First-principles data

According to DFT (r2SCAN), an O atom (neighbours Zn at 2.01 Å (which has 4 O), In at 2.07 Å (4 O), In at 2.23 Å (6 O), In at 2.30 Å (6 O); 3.77 Å from the defect) at an O vacancy holding one H (charge -1; as H on metal; the missing O was bonded to 2 In and 1 Ga; nearest metals Ga at 1.6 Å, In at 1.6 Å, In at 2.8 Å, Ga at 3.2 Å and Zn at 3.5 Å) in a-In–Ga–Zn–O with cation ratio In:Ga:Zn = 2:1:2 (remark: not checked against measurements; a learned potential made the glass; it may ionize in a larger cell; metals trap two of the electrons, and in HSE06 such forms are almost never as stable as charge +1; without the cell's charged background, about 0.2 eV higher per unit of positive charge; with the core hole its sign may differ) has an initial-state O 1s core-level binding energy shift relative to the O average in the defect-free film of 0.59 eV and an initial-state O 1s core-level binding energy shift relative to the same atom in the defect-free structure of 0.46 eV.
According to PBEsol on r²SCAN geometries, Pt diffusion by exchange with a vacancy in vanadium nitride (No. 187) (V-site substitutional–vacancy pair, vacancy also on the V site) (remark: the same calculation in r2SCAN missed its lab check; a structure wasn't relaxed in its final electronic state) has a diffusion activation energy at constant vacancy concentration of 2.24 eV.
According to r²SCAN+rVV10, the band of the Al-O stretch of OH bonded to two Al (mixed with the bend of OH bonded to two Al; one mode per cell) at the reacting site after the step O-H* + SiPh(OMe)3 → O-SiPh(OMe)2* + MeOH on hydroxylated alpha-Al2O3 (0001) carrying 15.3 × 10¹⁴ bridging OH/cm² (cell covering 1.4 square nanometres) (remark: the product may have lower forms) has an average interatomic distance in the bonds that stretch of 1.806 Å and a Cartesian IFC between the bonded atoms in the bond direction of 11.5 eV/Å².
At the vdW-DF2 level, ZnEt2 adsorbed on bare Re(0001) (coverage 0.95 per nm², reacted: split into ZnC2H5 (on Re) and C2H5 (on Re), 1 Zn-C bond opened) (remark: the same calculation in r2SCAN+rVV10 missed its lab check) shows an adsorption energy with surface reaction, referenced to the gas-phase molecule (exothermic negative) of -1.30 eV.
At the HSE06 (relaxed in HSE06) level, substitutional Cl at the O site in a-InGaZnO with In:Ga:Zn = 1:1:2 (O site, first shell in the undefected cell: 2 Zn at 1.97, 2.07 Å + 2 In at 2.13, 2.29 Å) (remark: a learned potential made the glass; not checked against measurements; one site in one model) shows a Fermi level, counted upwards from the conduction band minimum, at which the ion takes two electrons and parts into a neutral O vacancy and a distant ion (charge +1) of 0.53 eV.
At the rev-vdW-DF2 with spin-orbit coupling level, monolayer SnS2 on a polar monolayer of CuGaP2Se6 (√3×√3 on 1×1 cells, rotated by 30°, the polar layer strained to fit, the polar layer's dipole towards SnS2, which lies on its side with the Cu) (remark: not checked against measurements) shows a minus the ionisation energy measured to the vacuum above, at Γ in the supercell's folded Brillouin zone of -5.800 eV, a VBM weight on layer 1 from the bottom of 99 %, a VBM weight on layer 2 from the bottom of 1 %, an E_CBM relative to the upper vacuum level, at M in the supercell's folded zone of -5.406 eV, a share of the CBM partial charge density in layer 1 from the bottom of 9 % and a share of the CBM partial charge density in layer 2 from the bottom of 91 %.
According to DFT (r2SCAN), an O atom (bonded to 2 Ga and 1 Zn; 2.63 Å from the defect) at an O vacancy holding two H (charge 0; as two H on metals; the missing O was bonded to 3 Ga; nearest metals Ga at 1.7 Å, Ga at 1.9 Å, Ga at 2.1 Å, Zn at 2.9 Å and Ga at 3.0 Å) in amorphous oxide of Ga and Zn in the atomic ratio 5:1 (remark: not checked against measurements; a learned potential made the glass; with the core hole its sign may differ) has an initial-state O 1s core-level binding energy shift relative to the O average in the defect-free film of 0.14 eV and an initial-state O 1s core-level binding energy shift relative to the same atom in the defect-free structure of -0.19 eV.
At the r²SCAN+rVV10//rev-vdW-DF2 level, the reaction OC(O)CCO* → CC(O)O* + CO* on Ir(100) (remark: the same calculation in rev-vdW-DF2 missed its lab check) shows an intrinsic activation energy of the surface step, from the adsorbed reactant of 0.42 eV.
According to binary-encounter-Bethe (BEB) theory on Hartree-Fock orbitals with an ωB97M-V threshold, gaseous TiCl2(OH) (name: dichloro(hydroxo)titanium) (remark: not checked against measurements) has an ionization rate constant Kiz for Maxwellian electrons at Te = 2 eV of 1.9e-16 m³/s, an ionization rate constant Kiz for Maxwellian electrons at Te = 3 eV of 1.8e-15 m³/s, an ionization rate constant Kiz for Maxwellian electrons at Te = 5 eV of 1.3e-14 m³/s and an ionization rate constant Kiz for Maxwellian electrons at Te = 10 eV of 7.4e-14 m³/s.
At the r²SCAN+rVV10//rev-vdW-DF2 level, Mo(NH2)(HI)I3* dissociation to Mo(NH2)I3* + HI* on β-Mo2N(001) (Mo/N termination) (remark: the same calculation in rev-vdW-DF2 missed its lab check; the program warned about an electronic state; may include the slab's own magnetism; only an estimate, as no saddle converged; the top lies below the separated reactants or products) shows an intrinsic activation energy of the surface step, from the adsorbed reactant of -0.03 eV.
According to ωB97X-D3(BJ), gaseous NbF5(SMe2)⁺ (doublet, in loosely held pieces, cation of: (dimethyl sulfide)pentafluoroniobium) has a Hirshfeld charge of the niobium atom of 1.19 e, a Hirshfeld q_min(F) of -0.28 e, a most positive Hirshfeld charge on a single F atom of -0.19 e, a Hirshfeld spin population ρ_spin(Nb) of 0.00, a lowest Hirshfeld atomic spin density among the F atoms of 0.00 and a highest F Hirshfeld spin population of 0.03.
According to r²SCAN+rVV10, an M-phase (P21/c) Hf0.5Zr0.5O2 (-111) film with 6 layers of metal ions and vacuum on both sides (Hf and Zr on alternating cation planes, unpassivated surfaces, 2 In_Hf and 1 V_O per 44 Å² supercell, dopants in the first (outermost) cation layer) (remark: not checked against measurements; the k-mesh can miss a band edge) has an ionisation energy I for the face near the dopant sites of 6.25 eV, an IP (far surface) of 6.83 eV, an electron affinity (E_vac − EC), near-dopant face of 3.27 eV, a χ (surface far from the dopants) of 3.86 eV and a computed band gap (counting any surface states) of 3.0 eV.
At the DFT (r2SCAN) level, an In atom (with a share of the trapped electrons; neighbours O at 2.15, 2.16, 2.21, 2.21 and 2.32 Å; nearest metal In at 2.96 Å; 2.12 Å from the defect) at an O vacancy (charge 0; the missing O was bonded to 4 In; nearest metals In at 1.8 Å, In at 2.1 Å, In at 2.2 Å, In at 2.8 Å and In at 3.5 Å) in a-In–Ga–Zn–O with cation ratio In:Ga:Zn = 4:1:1 (remark: a learned potential made the glass; includes a lasting rearrangement of the glass) shows an excess s-electron population in the atomic sphere over that of the same atom in the absence of the defect of 0.05.
At the HSE06 + one-dimensional multiphonon theory level, In-site Nb (Nb_In) in zincblende indium phosphide (total spin moment of 1 μB in the +1 charge state and 2 μB in the 0 charge state) (remark: from an extrapolated curve; other routes probably dominate; such values missed their lab check badly, and real capture can be far faster) shows a hole trapping cross-section at room temperature, direct multiphonon mechanism, trap charge 0 before capture of 1.1e-22 cm², a hole trapping cross-section at 150 K, direct multiphonon mechanism, trap charge 0 before capture of 5.8e-24 cm², a hole trapping cross-section at 450 K, direct multiphonon mechanism, trap charge 0 before capture of 9.2e-22 cm², a direct multiphonon hole capture coefficient at room temperature for the defect in charge state 0 of 1.6e-15 cm³/s and an Ea(σp) near 300 K, q = 0 before capture of 0.13 eV.
According to optB88-vdW//rev-vdW-DF2, the reaction Ru(C2H5)Cp(CO)2* → Ru(C2H5)(CO)2* + (Cp)* on Ru(10-15) precovered with 4.1 C2H5 per nm² (1.69 nm² cell) (remark: the same calculation in rev-vdW-DF2 missed its lab check on clean surfaces' barriers; the barrier may be far too high, as the path may not begin at the reactant's lowest pose; the saddle has no imaginary mode on a rigid slab; DFT didn't follow the whole path; it binds differently on the clean surface; the clean surface's value is doubtful) has a coverage-induced shift of the transition-state energy from its clean-surface value, both relative to the gas phase of 1.78 eV.
At the ωB97M-V//ωB97X-D3(BJ) level, the gas-phase ligand exchange Ru(CH2CHCH2)2(cod) + Si2H6 → RuH(CH2CHCH2)(cod) + CH2CHCH2SiH2SiH3 (cod: 1,5-cyclooctadiene) shows a κ_Eck at 100 °C for the highest-lying TS of 1, a κ_Eck at 200 °C for the highest-lying TS of 1, a κ_Eck at 300 °C for the highest-lying TS of 1 and a κ_Eck at 400 °C for the highest-lying TS of 1.
At the BEEF-vdW on rev-vdW-DF2 geometries level, an ordered monolayer of the carboxylic acid C7H6O2 (R-COOH → RCOO* + H*, R = phenyl, H* on a surface anion) on adsorbate-free monoclinic ZrO2(001) surface (remark: not checked against measurements; the surface may rebuild to a lower form; a small difference, which magnifies errors; at one density or more, includes a rearrangement of the surface) shows a ΔE per added molecule (2.48 → 3.73 molecules/nm², ΔE < 0 favorable) of -1.3 eV.
At the PBEsol on r²SCAN geometries level, Rh diffusion by exchange with a vacancy in TiAlN2 (No. 141) (ordered compound, not a random alloy, X_N–V_N pair (X = migrating atom)) (remark: the same calculation in r2SCAN missed its lab check; diffusion in real samples may be far faster) shows an equilibrium-vacancy diffusion activation energy with the chemical potential set by N2 of 6.42 eV.
At the LAK on r²SCAN geometries level, an O atom (bonded to 1 Ga and 2 Zn at 1.85 to 1.97 Å) (the higher in coupling of 2 such) in a-In–Ga–Zn–O with cation ratio In:Ga:Zn = 1:3:6 (pristine, quenched model 6) (remark: such values missed their lab check; a learned potential made the glass) shows a ¹⁷O quadrupolar coupling constant C_Q of 4.10 MHz.
According to hybrid DFT (HSE06), a S–N defect pair (S_C–N_C) in diamond (carbon) (charge 0, spin 1/2, about Cs symmetry, nucleus: C with 3 C at 1.49 to 1.53 Å and 1 S at 1.77 Å, 1.77 Å from the atom with the most spin) (remark: this charge is never the stable one) has an A(¹³C) principal value (smallest in magnitude) of 162 MHz, a principal ¹³C hyperfine coupling constant of intermediate magnitude of 162 MHz, a ¹³C hyperfine tensor eigenvalue with the largest absolute value of 197 MHz and a core polarisation term of the ¹³C isotropic HFCC of -10.7 MHz.
According to hybrid DFT (HSE06), a vacancy of O in rutile GeO2 (P42/mnm) (net spin 0 μB at charge +2 and 1 μB at charge +1) (remark: one charge is never the lowest (negative U); from an extrapolated curve; such values missed their lab check) has a reorganisation energy λ for q = +1, starting at the q = +2 equilibrium geometry of 1.12 eV and a SHR in charge state +1, from the geometry of charge state +2 of 23.
According to RPBE-D3//r²SCAN+rVV10, MoCl5 adsorbed on H-terminated 4H-SiC(0001), with one H on each top Si atom (molecularly adsorbed at 1.02 per nm²) (remark: not checked against measurements; the gap nearly closes, so it's sensitive to the cell and method) has an adsorption energy (negative if bound) of -0.42 eV.
At the DD-PBE0 on r²SCAN geometries level, amorphous Ta2O5 with one added Rh atom (q = -1, midgap Fermi level, mean over the most stable site in each supercell) (remark: not checked against measurements; a learned potential made the glass) shows a solution energy relative to an isolated Rh atom of -1.20 eV.
According to r²SCAN+rVV10, wurtzite GaN with Sr on 4.17% of the cation sites and Ge on 4.17% of the cation sites (stress-free, one quasi-random Ga44Sr2Ge2N48 cell) (remark: not checked against measurements) has a thickness-extensional coupling factor squared, k_t² of 1.6 %.
According to HSE06 on r²SCAN geometries, amorphous Ga2O3 with one added Ga atom (q = +1, midgap Fermi level, mean over the most stable site in each supercell) (remark: not checked against measurements; a learned potential made the glass; charge or spin leaves the guest in some cells; an electronic state is unsure) has a solution energy relative to an isolated Ga atom of -3.84 eV.
According to DFT (r2SCAN), Cl:MgZnO2 (Pmc2₁) at [Cl] = 6.6×10²⁰ cm⁻³, i.e. 1.56% of the O sites (ordered alloy, periodic array of neutral dopants, site beside 2 Mg and 2 Zn, at the undoped r2SCAN lattice, site symmetry m, no spin-orbit coupling) (remark: not checked against measurements; another form is close in energy, and other methods may prefer it) has an εF − εc for rigid undoped-host bands at matched electron concentration of 0.752 eV and a D(EF) for rigid bands of the pure host at matched electron density of 1.6e+21 per eV per cm³.
According to r²SCAN with HSE06 band edges, Ga-site Bi (Bi_Ga) in luzonite Ga0.75Al0.25As (No. 215) (alloy with an ordered atomic arrangement) (remark: a charge may not be stable) has a q_max (stable charge states) of 2 e.
At the DFT-LDA level, perovskite (SrZrO3)_8 containing 1 Zr-site Zn and 2 Sr-site La (minimum-energy configuration among those sampled, fully optimized, P1 symmetry, a ≤ b ≤ c in pseudocubic notation, monodomain, clamped-cell response at 0 K) (remark: the same calculation in r2SCAN+rVV10 missed its lab check; the cell is polar, so this may be a frozen ferroelectric's response) shows a lowest principal static dielectric constant of 30.0, a middle eigenvalue of the static dielectric tensor of 30.5 and a static dielectric constant κ along the highest-permittivity principal axis of 34.3.
According to r²SCAN+rVV10//rev-vdW-DF2, solid Os(C5H4Br)(C5H5) (C5H4Br has SMILES Brc1ccc[cH-]1) (molecular crystal, space group P21/m, 2 formula units per primitive cell, hypothetical packing copied from the Ru analogue) (remark: the same calculation in rev-vdW-DF2 missed its lab check on differences between like compounds; melting and decomposition are ignored) has a log₁₀(P_sat/Pa) at 25 °C of -2.0, a log₁₀(P_sat/Pa) at 50 °C of -0.6, a log₁₀(P_sat/Pa) at 100 °C of 1.6, a log₁₀(P_sat/Pa) at 150 °C of 3.2 and a sublimation temperature at 1 Torr vapor pressure of 389 K.
According to hybrid DFT (HSE06), a Ti–Li defect pair (Ti_Al–Li_Al) in w-aluminum nitride (charge 0, spin 1/2, about Cs symmetry, nucleus: Al with 4 N at 1.87 to 1.90 Å, 1.89 Å from the atom with the most spin) (remark: the isotropic part lacks core polarization) has a ²⁷Al Fermi contact coupling A_iso of -27.2 MHz and an axial part b of the aluminum-27 hyperfine interaction (A∥ = A_iso + 2b) of 1.16 MHz.
At the RPBE//rev-vdW-DF2 level, the reaction Rh(EtCp)(chd)* + O* → Rh(EtCp)* + cyclo[CH(O)CHCH2CH2CHCH]* on Rh(100) (chd: 1,3-cyclohexadiene) (remark: the path may rise further; only an estimate, as no saddle converged) shows an activation energy relative to the separately adsorbed reactants of 1.06 eV.
At the LDA on rescaled PBEsol geometries level, the ledge along [0-11] characteristic of vicinal planes tilted towards (100) from the (211) face of tungsten (No. 229) (obtained from the unreconstructed stepped (12 5 5) surface with single-layer steps and 15.5 Å terraces) (remark: the same calculation in r2SCAN+rVV10 missed its lab check; depends on the convention for the terraces' area, here their perpendicular projection) shows a formation energy per step-edge period of 670 meV and a step line energy of 150.8 meV/Å.